Relaxed structures from a DFT study of amorphous Mo36Si54N10; melt-quenched

They can include metastable forms, forms that only their symmetry keeps from distorting, and reference structures, such as a clean host or a free molecule. Many lattices were held, and may come from another functional. Learned potentials proposed many of the starting structures, and made any amorphous part.

A cell of the glass (50 Mo, 14 N and 76 Si atoms), relaxed in PBEsol with its volume free:
140
Lattice="12.4851 0 0 0 12.4851 0 0 0 12.4851" pbc="T T T"
Si 3.731 1.716 0.009
Si 2.515 5.137 0.326
Si 6.852 8.098 0.405
Mo 11.585 1.814 0.453
Si 8.774 5.324 0.464
Mo 4.682 9.723 0.534
Mo 1.48 10.311 0.731
Si 5.702 12.347 0.671
Mo 6.425 5.707 0.775
Si 3.349 11.803 0.79
N 9.651 0.517 0.881
Mo 9.019 9.306 0.889
Si 8.036 1.353 0.989
Mo 2.402 7.501 1.016
Mo 1.462 1.024 1.298
Si 5.784 3.097 1.299
Si 0.738 3.556 1.312
Mo 10.981 4.8 1.326
Si 11.511 9.194 1.503
Si 12.359 6.945 1.816
Si 9.87 11.498 1.835
Mo 3.224 3.237 1.852
Si 4.164 5.56 1.935
Si 9.829 7.041 1.942
Mo 8.032 3.528 2.042
Si 6.763 9.877 2.149
Si 10.306 2.636 2.489
Mo 5.126 7.846 2.497
Si 3.213 9.544 2.501
Si 12.379 11.229 2.545
Si 3.665 0.921 2.701
Mo 6.206 1.113 2.868
Mo 1.488 5.365 2.896
Si 12.135 1.127 3.137
Si 6.431 5.298 3.13
Mo 7.536 7.67 3.208
Si 9.071 9.761 3.306
Si 5.02 11.308 3.261
N 10.81 4.13 3.41
Mo 1.066 8.698 3.365
Mo 2.16 11.601 3.491
N 9.379 6.503 3.598
Si 3.022 7.23 3.628
Mo 1.748 2.42 3.993
Si 9.216 4.728 4.047
Si 7.521 11.676 4.004
Mo 8.758 1.467 4.073
Si 4.64 2.6 4.14
Mo 10.433 11.707 4.231
Mo 3.986 4.9 4.281
Si 12.152 3.739 4.471
Mo 7 3.512 4.724
N 0.281 5.397 4.777
Si 0.042 7.135 4.874
Mo 3.956 9.652 4.903
Si 0.224 10.538 4.89
Si 6.23 8.77 4.982
Mo 3.94 0.298 5.238
Si 9.378 7.258 5.209
Si 6.723 6.211 5.335
Si 1.281 0.387 5.5
Si 6.497 1.181 5.489
N 11.057 7.732 5.481
Si 1.845 4.846 5.554
Si 11.404 1.077 5.722
N 11.296 2.846 5.748
N 4.987 6.088 5.74
Mo 8.392 9.749 5.666
Si 10.783 9.426 5.92
Si 1.877 8.375 6.015
Si 8.757 12.433 6.062
Si 2.304 2.356 6.438
Mo 9.191 2.701 6.352
Si 4.155 7.551 6.367
N 4.151 11.163 6.446
Mo 6.208 11.414 6.478
Mo 4.739 2.62 6.727
Mo 8.665 5.413 6.744
Mo 2.105 10.807 6.694
Si 4.199 4.978 6.936
Si 6.86 3.815 7.139
N 10.103 4.27 7.433
Si 8.331 7.891 7.376
Si 12.206 10.635 7.546
Mo 2.226 6.287 7.638
Mo 5.953 8.778 7.572
Si 10.182 0.754 7.773
N 1.165 2.66 7.768
Mo 11.606 3.165 7.89
Si 12.394 5.524 7.891
Si 8.404 10.975 7.883
Mo 0.211 0.619 8.013
Si 4.349 10.526 8.219
Si 5.719 0.904 8.297
Si 10.399 6.797 8.394
N 3.687 3.145 8.52
Mo 10.271 9.364 8.525
Si 4.703 6.778 8.64
Si 8.313 2.269 8.681
N 1.256 10.055 8.673
Si 2.041 3.93 8.823
Si 7.322 5.824 8.794
Mo 2.79 8.686 8.898
Si 2.176 11.538 9.073
Mo 5.444 4.089 9.241
Mo 6.441 11.212 9.386
N 7.511 3.642 9.524
Mo 9.46 4.525 9.463
Si 7.613 8.777 9.595
Si 0.043 9.025 9.587
Si 11.308 11.651 9.575
Si 0.941 6.829 9.76
Mo 10.464 1.71 9.995
Si 3.6 2.284 10.053
Si 12.043 3.977 10.299
Si 8.051 0.636 10.371
Si 0.38 1.541 10.418
Mo 8.907 10.864 10.38
Mo 5.218 8.645 10.454
Mo 3.195 6.147 10.574
Si 5.753 5.991 10.802
Si 4.357 11.204 10.758
Mo 5.559 1.129 10.884
Si 9.698 8.455 10.916
Mo 2.382 0.274 11.097
Mo 8.044 6.72 11.066
Si 10.479 5.896 11.274
Si 2.811 8.863 11.36
Mo 1.773 3.227 11.461
Mo 7.168 3.613 11.523
Mo 11.362 10.063 11.534
N 7.445 1.526 11.774
Si 10.232 12.393 11.787
Si 9.846 3.372 11.89
Mo 4.575 4.015 11.884
Mo 0.333 5.8 11.986
Si 6.928 10.513 11.962
Si 0.317 8.21 12.069
Si 0.178 12.078 12.067
Si 4.543 7.208 12.458

A cell of the glass (50 Mo, 14 N and 76 Si atoms), relaxed in PBEsol with its volume free:
140
Lattice="12.486 0 0 0 12.486 0 0 0 12.486" pbc="T T T"
Mo 8.861 4.722 0.124
Si 7.319 9.643 0.1
Si 9.419 2.351 0.282
Si 0.012 7.828 0.316
Si 3.073 10.775 0.311
Si 9.368 11.809 0.34
Mo 0.954 5.574 0.617
Si 2.147 0.807 0.704
Si 5.204 0.705 1.022
Mo 11.206 0.78 1.002
Si 9.764 8.069 1.007
Mo 11.349 10.137 1.038
Si 12.428 3.078 1.218
Si 7.326 6.295 1.237
Mo 6.979 2.582 1.312
Si 11.043 5.129 1.271
Mo 4.948 9.55 1.428
N 1.461 2.225 1.62
Mo 4.954 6.933 1.569
Mo 7.217 11.731 1.593
Mo 1.545 9.306 1.711
Si 0.738 11.7 1.672
N 3.639 1.03 1.769
Si 5.277 4.354 1.798
N 3.311 10.613 2.024
Si 9.212 10.179 2.11
Si 2.878 5.523 2.247
N 3.649 3.933 2.378
Mo 7.442 8.469 2.396
Si 9.001 0.852 2.466
Mo 10.121 3.145 2.546
Si 2.894 2.424 2.598
Mo 11.612 7.317 2.586
Mo 9.226 5.993 2.777
Si 3.079 7.852 2.936
Si 0.649 5.248 3.205
Si 10.992 11.768 3.186
Mo 0.405 1.081 3.337
Si 7.828 4.039 3.272
Si 6.275 10.396 3.376
Si 12.31 9.689 3.456
Si 5.861 2.546 3.637
Si 6.4 0.295 3.7
Si 3.762 10.689 3.71
Si 5.374 5.794 3.951
Si 9.491 8.212 3.982
Si 0.879 7.453 4.136
Mo 3.739 0.698 4.218
Mo 5.024 8.4 4.232
Si 1.632 11.689 4.311
Mo 8.824 10.699 4.427
Si 11.978 3.405 4.489
Mo 4.015 3.747 4.705
Si 10.895 6.132 4.708
Mo 10.134 1.132 4.801
Mo 7.656 6.438 4.805
Si 1.873 2.349 4.937
Mo 2.825 6.241 4.915
Mo 2.077 9.314 4.922
Si 7.881 1.956 5.064
Mo 9.527 4.13 5.204
Si 7.209 8.943 5.195
Mo 11.512 8.517 5.507
Mo 6.019 11.255 5.634
Si 12.344 0.479 5.722
Mo 6.613 3.885 5.813
Si 4.78 7.003 6.115
Si 4.298 9.532 6.277
Si 3.629 11.975 6.323
N 8.154 5.122 6.405
Si 0.542 6.464 6.383
Si 8.387 12.294 6.351
Si 5.876 1.129 6.52
Si 9.289 9.193 6.494
Si 0.496 10.398 6.472
Mo 10.731 11.305 6.461
Mo 1.228 4.039 6.584
N 4.726 3.862 6.817
Mo 3.575 2.024 6.906
Si 11.295 4.569 6.945
Mo 9.58 6.558 6.891
Si 10.27 2.289 6.97
Si 3.403 4.982 7.054
Si 2.613 7.654 7.215
Si 7.278 7.537 7.301
Si 0.93 1.684 7.388
N 5.744 6.709 7.488
Si 6.962 10.374 7.686
Mo 2.617 10.164 7.82
Mo 8.797 4.026 8.104
N 6.565 1.127 8.198
Mo 0.412 8.111 8.151
Si 2.502 0.138 8.322
Si 10.833 9.294 8.287
Mo 5.985 3.182 8.355
Si 8.29 1.522 8.486
Mo 4.999 12.002 8.504
Si 11.305 0.509 8.554
Mo 9.359 11.468 8.628
Mo 11.832 2.984 8.924
Si 4.711 6.646 8.931
Mo 8.49 8.863 8.904
Si 2.013 3.34 8.955
Mo 0.169 10.899 9
Mo 2.378 5.817 9.102
Mo 11.601 5.826 9.142
Si 9.207 6.534 9.332
Si 4.439 9.782 9.497
N 5.649 5.275 9.744
N 5.075 8.176 9.704
Si 1.857 9.032 9.936
Si 7.169 11.042 9.89
Mo 0.932 0.999 10.033
Si 6.007 1.184 9.991
Mo 3.67 1.733 10.032
Si 7.448 5.043 10.033
Si 4.13 4.226 10.065
Si 9.142 0.602 10.507
Si 10.027 3.917 10.451
Mo 2.659 11.447 10.534
Si 0.807 6.94 10.722
Mo 11.359 8.606 10.72
Mo 7.769 2.698 10.835
Si 0.625 4.497 10.778
N 0.6 11.64 10.89
Si 9.228 9.859 11.075
Mo 11.034 11.639 11.058
Si 11.361 1.805 11.216
Si 5.788 7.838 11.248
Si 10.572 6.16 11.406
N 2.418 0.993 11.479
Mo 5.328 11.424 11.536
Mo 8.3 7.416 11.576
Si 3.085 5.835 11.669
Si 5.334 2.717 11.78
Si 0.723 10.071 11.842
Si 7.247 0.545 11.992
Mo 5.934 5.127 12
N 4.562 6.8 12.02
N 5.672 9.408 11.996

A cell of the glass (50 Mo, 14 N and 76 Si atoms), relaxed in PBEsol with its volume free:
140
Lattice="12.4655 0 0 0 12.4655 0 0 0 12.4655" pbc="T T T"
Si 10.459 3.589 0.08
Si 8.385 12.338 0.143
Mo 10.526 1.023 0.185
Si 3.714 6.606 0.222
Mo 7.465 7.635 0.192
Mo 8.117 2.511 0.405
Si 3.901 10.332 0.41
Si 6.394 10.421 0.623
Mo 10.368 7.413 0.681
N 1.601 8.271 0.699
Si 8.951 9.681 0.735
Si 0.489 12.101 0.825
N 4.213 2.926 1.054
Mo 11.313 10.37 1.052
Si 5.969 5.006 1.199
N 1.594 3.951 1.263
Mo 8.584 4.969 1.421
Si 5.328 8.193 1.384
Si 0.008 8.178 1.565
Mo 0.707 1.896 1.722
Si 3.156 1.42 1.771
Si 5.771 2.106 1.781
Si 3.292 4.266 1.775
Mo 4.897 12.18 1.85
N 6.921 3.604 1.882
Si 2.378 11.066 2.011
Si 2.53 7.951 2.238
Si 10.808 5.631 2.427
Si 11.01 0.374 2.455
Si 0.294 4.23 2.517
Si 7 6.75 2.541
Mo 8.14 0.434 2.583
Mo 10.382 2.941 2.584
Mo 4.327 6.243 2.672
Si 9.401 7.977 2.822
Mo 7.277 9.373 2.792
Si 9.422 10.736 2.85
N 0.922 7.636 2.94
Mo 4.244 9.58 3.102
Si 7.846 2.941 3.352
Si 11.646 9.916 3.514
Mo 0.587 11.977 3.524
Si 4.428 3.827 3.947
N 1.197 4.952 3.901
Si 6.22 11.445 3.952
Si 3.674 11.996 3.983
Mo 5.578 1.498 4.239
Si 0.226 2.188 4.192
Mo 2.659 1.79 4.274
Si 1.426 6.671 4.281
Si 5.856 7.889 4.365
Si 1.999 9.953 4.394
Si 10.479 1.264 4.626
Si 7.596 5.48 4.551
N 9.003 0.284 4.716
Mo 11.614 5.131 4.773
Mo 3.454 7.967 4.935
Mo 9.767 9.175 4.88
Si 2.208 4.003 5.046
Si 9.753 3.549 5.071
Si 9.547 6.629 5.254
Si 11.763 7.575 5.255
Si 7.331 9.586 5.307
Si 7.578 1.054 5.439
Mo 5.309 5.674 5.498
Si 4.435 10.254 5.716
Mo 7.409 3.443 5.848
Si 8.797 11.369 5.846
Mo 2.269 11.901 5.969
Si 12.277 12.424 5.976
Mo 0.176 9.813 6.075
Si 4.35 0.822 6.344
Si 5.028 3.293 6.396
Si 1.468 1.759 6.478
Mo 11.526 2.371 6.625
N 1.969 4.706 6.639
Mo 6.395 11.605 6.641
Mo 1.206 6.694 6.916
Mo 5.927 8.35 6.926
Si 3.82 6.914 7.05
Mo 7.929 5.883 7.114
Si 8.604 8.271 7.053
Si 10.584 10.492 7.063
Mo 11.061 5.541 7.157
Mo 2.752 9.286 7.264
N 8.435 3.953 7.555
Si 11.371 7.995 7.672
Si 7.248 1.286 7.771
Mo 3.624 4.675 8.018
Si 0.969 11.198 8.038
N 11.219 3.808 8.115
Si 10.593 0.74 8.249
N 1.894 2.044 8.245
Mo 0.85 3.967 8.193
Si 5.77 5.995 8.188
Mo 8.839 11.615 8.375
Mo 2.996 0.253 8.452
Si 9.559 2.975 8.451
Si 7.174 9.798 8.53
Si 4.557 2.208 8.571
Mo 6.64 3.516 8.65
Si 4.636 8.85 8.919
Si 9.543 6.568 8.978
Si 2.544 7.517 8.996
Mo 0.391 1.034 9.133
Mo 9.85 9.295 9.138
Mo 0.546 8.983 9.216
Si 0.208 6.339 9.363
Si 6.592 12.073 9.432
Mo 7.245 7.549 9.65
Si 2.564 10.476 9.87
Mo 10.948 4.584 9.981
Mo 8.476 1.16 10.13
Mo 2.478 2.671 10.125
N 4.371 10.161 10.098
Si 2.239 5.106 10.224
Si 12.312 11.229 10.233
Si 4.636 4.083 10.337
Si 4.452 11.98 10.312
Si 10.924 1.981 10.444
Mo 4.405 6.518 10.353
Si 8.667 3.664 10.622
Si 6.452 2.558 10.932
Mo 7.705 10.44 10.99
Si 9.211 8.267 11.13
Si 10.086 11.296 11.152
N 6.181 7.028 11.258
Mo 1.691 7.339 11.301
Mo 6.797 5.064 11.38
Si 11.597 8.906 11.36
Mo 5.16 8.803 11.468
Si 0.578 1.377 11.579
Si 9.237 5.789 11.591
Si 4.178 2.136 11.889
N 11.973 4.415 11.936
Si 12.061 6.189 11.896
Si 1.105 3.666 12.04
Mo 2.745 0.103 12.073
Mo 6.069 0.435 12.08
Mo 1.432 10.051 12.102
